Calculated properties

PET-OMAD-S (machine-learned potential) predicts that hexagonal tungsten phosphide [No. 187] (remark: without LO-TO splitting) has an ω_max(Γ) of 405 1/cm.
WC gives tetragonal Nb2S5 [No. 139] an electronic density of states near the Fermi level (within about 0.2 eV) of 0.455 states/eV per atom.